First-principles data

monoclinic silver molybdenum oxide Ag$_{2}$Mo$_{3}$O$_{10}$ (C2/m) by r2SCAN meta-GGA -> electrons per atom (filled shells, Ag 4d) 9.8, band centre from the valence band top (filled shells, Ag 4d) -1.89 eV, electrons per atom (filled shells, Mo 4d) 3.3, band centre from the valence band top (filled shells, Mo 4d) -5.53 eV, electrons per atom (filled shells, O 2p) 4.8, band centre from the valence band top (filled shells, O 2p) -3.87 eV
tetragonal Mn$_{3}$AsN (I4/mcm) by r2SCAN meta-GGA -> electrons per atom (filled shells, N 2p) 4.5, band centre from the Fermi level (filled shells, N 2p) -5.40 eV
NASICON-type BaTi$_{4}$P$_{6}$O$_{24}$ by r2SCAN meta-GGA -> electrons per atom (filled shells, Ba 5p) 5.9, band centre from the valence band top (filled shells, Ba 5p) -10.15 eV, electrons per atom (filled shells, Ti 3d) 1.9, band centre from the valence band top (filled shells, Ti 3d) -3.75 eV, electrons per atom (filled shells, P 3p) 1.0, band centre from the valence band top (filled shells, P 3p) -5.02 eV
monoclinic cesium calcium zinc oxide Cs$_{2}$CaZn$_{2}$O$_{4}$ (C2/m) by r2SCAN meta-GGA -> electrons per atom (filled shells, Cs 5p) 5.9, band centre from the valence band top (filled shells, Cs 5p) -8.06 eV, electrons per atom (filled shells, Zn 3d) 9.9, band centre from the valence band top (filled shells, Zn 3d) -4.99 eV, electrons per atom (filled shells, O 2p) 5.4, band centre from the valence band top (filled shells, O 2p) -1.60 eV
RbBO2 (R-3c) by r2SCAN meta-GGA -> electrons per atom (filled shells, Rb 4p) 6.0, band centre from the valence band top (filled shells, Rb 4p) -9.03 eV, electrons per atom (filled shells, B 2p) 1.1, band centre from the valence band top (filled shells, B 2p) -4.69 eV, electrons per atom (filled shells, O 2p) 5.0, band centre from the valence band top (filled shells, O 2p) -2.68 eV
Cs2AgU3Se8 (Cm) by r²SCAN+rVV10 -> electrons per atom (filled shells, Cs 5p) 6.0, band centre from the Fermi level (filled shells, Cs 5p) -8.71 eV, electrons per atom (filled shells, Ag 4d) 9.8, band centre from the Fermi level (filled shells, Ag 4d) -3.47 eV, electrons per atom (filled shells, U 6d) 2.4, electrons per atom (filled shells, U 5f) 2.9
La3RhAg2In3 (P-62m) by r2SCAN meta-GGA -> electrons per atom (filled shells, La 5d) 2.2, band centre from the Fermi level (filled shells, La 5d) -1.99 eV, electrons per atom (filled shells, La 4f) 0.2, band centre from the Fermi level (filled shells, La 4f) -1.38 eV, electrons per atom (filled shells, Rh 4d) 8.3, band centre from the Fermi level (filled shells, Rh 4d) -2.14 eV
cubic strontium titanium oxide Sr$_{6}$TiO$_{8}$ (Fm-3m) by r2SCAN meta-GGA -> electrons per atom (filled shells, Ti 3d) 2.0, band centre from the valence band top (filled shells, Ti 3d) -2.10 eV, electrons per atom (filled shells, O 2p) 5.3, band centre from the valence band top (filled shells, O 2p) -1.19 eV
hexagonal cobalt vanadium sulfide CoV$_{3}$S$_{8}$ (P6$_{3}$mc) by r2SCAN meta-GGA -> electrons per atom (filled shells, Co 3d) 7.6, band centre from the Fermi level (filled shells, Co 3d) -2.12 eV, electrons per atom (filled shells, V 3d) 3.7, band centre from the Fermi level (filled shells, V 3d) -2.81 eV, electrons per atom (filled shells, S 3p) 4.4, band centre from the Fermi level (filled shells, S 3p) -3.44 eV
Pd3BiTe (P2/m) by r2SCAN meta-GGA -> electrons per atom (filled shells, Te 5s) 1.8, band centre from the Fermi level (filled shells, Te 5s) -11.88 eV, electrons per atom (filled shells, Te 5p) 4.1, band centre from the Fermi level (filled shells, Te 5p) -3.74 eV
tetragonal K$_{2}$SeI$_{6}$ (I4/m) by r²SCAN+rVV10 -> electrons per atom (filled shells, K 3p) 6.0, band centre from the valence band top (filled shells, K 3p) -13.07 eV, electrons per atom (filled shells, Se 4p) 3.6, electrons per atom (filled shells, I 5p) 5.3, band centre from the valence band top (filled shells, I 5p) -1.32 eV
orthorhombic K$_{2}$CsBO$_{3}$ (Pmmn) by r2SCAN meta-GGA -> electrons per atom (filled shells, O 2p) 5.1, band centre from the valence band top (filled shells, O 2p) -2.11 eV
tetragonal Tb-Cu-In compound Tb$_{2}$Cu$_{2}$In (P4/mbm) by r2SCAN meta-GGA -> electrons per atom (filled shells, Tb 5d) 2.3, band centre from the Fermi level (filled shells, Tb 5d) -2.14 eV, electrons per atom (filled shells, Cu 3d) 9.7, band centre from the Fermi level (filled shells, Cu 3d) -3.38 eV, electrons per atom (filled shells, In 5s) 1.2, band centre from the Fermi level (filled shells, In 5s) -5.74 eV
monoclinic sodium cobalt protactinium oxide Na$_{4}$Co$_{3}$PaO$_{8}$ (C2/m) by r²SCAN+U -> electrons per atom (filled shells, Co 3d) 7.1, band centre from the valence band top (filled shells, Co 3d) -3.50 eV, electrons per atom (filled shells, Pa 6d) 1.7, band centre from the valence band top (filled shells, Pa 6d) -4.12 eV, electrons per atom (filled shells, Pa 5f) 1.6, band centre from the valence band top (filled shells, Pa 5f) -2.27 eV
tetragonal In$_{2}$Pd$_{2}$HfScLi$_{2}$ (P-4m2) by r2SCAN meta-GGA -> electrons per atom (filled shells, In 5s) 1.2, band centre from the Fermi level (filled shells, In 5s) -5.91 eV, electrons per atom (filled shells, In 5p) 2.8, band centre from the Fermi level (filled shells, In 5p) -2.07 eV
monoclinic scandium iron germanide Sc$_{3}$FeGe$_{3}$ (C2/m) by r2SCAN meta-GGA -> electrons per atom (filled shells, Sc 3d) 1.9, band centre from the Fermi level (filled shells, Sc 3d) -1.77 eV, electrons per atom (filled shells, Fe 3d) 6.8, band centre from the Fermi level (filled shells, Fe 3d) -2.33 eV, electrons per atom (filled shells, Ge 4s) 1.4, band centre from the Fermi level (filled shells, Ge 4s) -9.00 eV